A substitutional Pd impurity at the Ga site (Pd(Ga)) in wurtzite gallium nitride (P6_3mc, no. 186) was studied in HSE06 hybrid DFT, where its nearest-neighbour distance dNN of Pd (neighbour: N), charge -1 equals 2.13 Å, its distance of the Pd atom from the lattice site, charge -1 equals 0.15 Å, its nearest-neighbour distance dNN of Pd (neighbour: N), charge -2 equals 2.13 Å and its distance of the Pd atom from the lattice site, charge -2 equals 0.38 Å.